Simulation summary

* SrLaAuIn [#216]: r2SCAN-L calculated energy gap 0.00 eV
* TiSi2C3 [P3m1], +0.5% biaxial strain in the (10-10) plane: PET-OMAD-S+D3(BJ) (machine-learned potential) E(ε) − E(0) 0.745 meV per atom, average in-plane normal stress (+ tensile, − compressive) 2.188 GPa
* Rb₂GaScO₄ [#10]: r2SCAN+D3(BJ) lowest q = 0 optical phonon frequency ν_opt (minus sign if imaginary) 83.45 cm^-1, mean clamped-ion dielectric constant 3.776, n_∞ (orientational average) 1.943
* Ta₄Al₃ [#191]: r²SCAN V/N 16.5 Å3/atom
* Sn₄SiGe₃ [#8], ε_[001] = +1%, uniaxial: GFN1-xTB (tight binding) (remark: without LO-TO splitting) highest phonon wavenumber at q = 0 (without LO–TO splitting) 381 cm^-1
* Au3Cu [Pm-3m], -4.5% uniaxial strain along [111]: r²SCAN length of lattice vector a 4.004 Å, theoretical density 16.97 g/cm3, ⟨d_NN⟩ 2.771 Å, shortest center-to-vertex distance in the Au coordination polyhedron 2.771 Å, longest center-to-vertex distance in the Au coordination polyhedron 2.891 Å, strain averaged over the two transverse directions 1.931 % [lab value: unstrained Au3Cu (cP4, Pm-3m): a = 3.985 Å]
* Zr₆N₂O [#162]: BLYP N(E) within ~0.2 eV of E_F 0.860 states/eV per atom
* SnSi5C2 [Amm2]: PET-OMAD-S (machine-learned potential) Debye temperature from elastic constants 434.5 K
* ScTiSnN [#186]: optB88-vdW (remark: doubtful: it includes the strain energy of another functional's geometry) heat of formation -1.27 eV/atom
* MgZn₅S₅Se [#156]: CAM-B3LYP calculated energy gap 5.58 eV
* CsRbK₂ZnSb₂ [#160], in the unit cell of CsRbK₂ZnAs₂: r²SCAN calculated smallest direct gap 1.594 eV
* CdHgS₂ [#26]: HSE V/N 25.8 Å3/atom
* Ti6VMoC4 [R3m]: GGA-PBEsol theoretical density 5.362 g/cm3, ⟨d_NN⟩ 2.043 Å, length of lattice vector a 5.958 Å, c lattice constant 14.57 Å, V-site bond length averaged over the 3 nearest neighbours 1.975 Å
* HfTi₃P₂ [#107]: r²SCAN (remark: without LO-TO splitting) highest phonon wavenumber at q = 0 (without LO–TO splitting) 403 cm^-1
* InGa₂N₂As [#44], +0.75% biaxial strain parallel to (001): HSE V/N 16.0 Å3/atom
* SnSiP₂ [#122]: GGA-PBEsol heat of formation 0.01 eV/atom
* sodium tin bromide [#36]: rVV10 V/N 32.1 Å3/atom
* CdSb₂ [#98], +1.5% biaxial strain parallel to (110), zero out-of-plane strain: r²SCAN lowest q = 0 optical phonon frequency ν_opt (minus sign if imaginary) 38.67 cm^-1
* BaCuSi [#187]: r²SCAN (ρλ)_ab 11.99 10⁻¹⁶ Ω m², bulk resistivity × MFP, c direction 120.4 10⁻¹⁶ Ω m²
* TiAu₂Al [#194]: vdW-DF2 heat of formation -0.31 eV/atom
* Ge₄Si₃C [#6]: HSE12 V/N 18.5 Å3/atom
* NaScTi2O6 [R3]: GGA-PBEsol (remark: doubtful) m_e* 1.63 m0
* BaAl₂AuZn [#107]: r2SCAN+rVV10 V/N 22.3 Å3/atom
* Mg3Hg3Se5Te [P3m1]: PET-OMAD-S (machine-learned potential) heat of formation -0.66 eV/atom
* chalcopyrite-ordered Ga₂AsSb: HSE heat of formation -0.34 eV/atom
* Mg3HgO4 [P3m1]: GGA-PBEsol elastic stiffness constant C11 147.4 GPa, elastic stiffness constant C12 88.01 GPa, elastic stiffness constant C13 78.52 GPa, elastic stiffness constant C33 208.7 GPa, Voigt–Reuss–Hill shear modulus 28.22 GPa
* Au₂ZnSiS₂Se₂ [#5]: GGA-PBEsol (remark: doubtful) low-frequency dielectric constant 12.6
* TaNb2TiN4 [P3m1], on the lattice of TaNb2VN4: r²SCAN electrical resistivity at 300 K 47.3 μΩ cm
* Zr₂WRh [#123]: HSE heat of formation -0.43 eV/atom
* Al₂AsSb [#115], ε_[110] = -1%, uniaxial: HSE calculated energy gap 1.32 eV
* K₃Cu₂AgC₆ [#12]: r²SCAN mean clamped-ion dielectric constant 3.587, n_∞ (orientational average) 1.894
* Zn₄SeS₂Te [#25]: BEEF-vdW (remark: doubtful: it relaxed to a cell whose proportions differ from the given one's by over 8%) m_e* 0.33 m0